DFT results

Crystal	System	Method	Remark	ΔE(stoichiometric → N-rich interface), with N taken from N2 at 0 K, uncorrected [eV per N added]
orthorhombic (Pca2_1) Hf0.5Zr0.5O2(001) ferroelectric capacitor with W(110) electrodes at zero bias	8 cation layers, chemically ordered alloy, body-centered cubic W strained into lattice match with the film, sharp-interface monodomain model, P relative to Fm-3m fluorite, top-interface N excess of 1/2 per terminating cation, polarized from bottom to top	RPBE on r2SCAN+rVV10 geometries	not checked against measurements; includes any change in the interface's reconstruction	-1.43
Al(111)/wz-Al0.67Sc0.33N(0001)/Al(111) heterostructure under short-circuit conditions	8 cation planes thick, ordered alloy with zigzag chains of the rarer cation, fcc Al strained to fit the film, abrupt single-domain model, with 2/3 N added for each outermost cation at its top interface, polarized away from the top interface	RPBE on r2SCAN+rVV10 geometries	not checked against measurements; an electrode reconstructed; an electrode reconstructed in the reference capacitor; includes any change in the interface's reconstruction	-1.80
Mo(110)/wz-Al0.67Sc0.33N(0001)/Mo(110) heterostructure under short-circuit conditions	8 cation planes thick, ordered alloy with zigzag chains of the rarer cation, bcc Mo strained to fit the film, abrupt single-domain model, with 2/3 N added for each outermost cation at its top interface, polarized away from the top interface	RPBE on r2SCAN+rVV10 geometries	not checked against measurements; an electrode reconstructed; includes any change in the interface's reconstruction	-0.11
capacitor at V = 0 (film: wurtzite Al0.67Sc0.33N (0001), both electrodes: TiN (111) with Ti termination)	8 cation planes thick, ordered alloy with zigzag chains of the rarer cation, rock-salt TiN strained to fit the film, single domain, with 1/3 N added for each outermost cation at its top interface, polarized toward the top interface	PBEsol with a finer k-mesh on r2SCAN+rVV10 geometries	not checked against measurements; the electrode is strained by up to 5.6%; includes any change in the interface's reconstruction	-2.07
Pt(111)/wz-Al0.67Sc0.33N(0001)/Pt(111) heterostructure under short-circuit conditions	8 cation planes thick, ordered alloy with zigzag chains of the rarer cation, fcc Pt strained to fit the film, abrupt single-domain model, with 1/3 N added for each outermost cation at its top interface, polarized away from the top interface	RPBE on r2SCAN+rVV10 geometries	not checked against measurements; includes any change in the interface's reconstruction	1.21
orthorhombic (Pca2_1) Hf0.5Zr0.5O2(001) ferroelectric capacitor with Mo(110) electrodes at zero bias	8 cation layers, chemically ordered alloy, body-centered cubic Mo strained into lattice match with the film, sharp-interface monodomain model, P relative to Fm-3m fluorite, top-interface N excess of 1/2 per terminating cation, polarized from bottom to top	r2SCAN+rVV10	not checked against measurements; includes any change in the interface's reconstruction	-2.34